First-principles data

| formula | system | theory | remark | result |
|---|---|---|---|---|
| amorphous In-Ga-Zn-O (In:Ga:Zn = 2:1:3) | Zn atom (bonded to 4 O; to 3 O without the defect; 2.67 Å from the defect) at interstitial H (charge +1; as a hydroxyl; nearest metals Zn at 2.3 Å, Zn at 2.3 Å, Zn at 2.7 Å, Zn at 2.7 Å and Ga at 2.8 Å) | LAK on r²SCAN geometries | such values missed their lab check; a learned potential made the glass | electric quadrupole interaction constant C_Q(⁶⁷Zn) 36.4 MHz |
| removal of the CH3NC(CH3)NCH2 ligand from adsorbed Co(CH3NC(CH3)NCH2) on Co(0001) to form Co* + CH3NC(CH3)NCH2* | - | harmonic transition-state theory on RPBE//rev-vdW-DF2 | - | log10 of the forward rate constant in s⁻¹ at 200 °C 2.8; log10 of the forward rate constant in s⁻¹ at 300 °C 4.5; log10 of the forward rate constant in s⁻¹ at 400 °C 5.7; log10 of the reverse rate constant in s⁻¹ at 300 °C, per site at unit coverages 9.2 |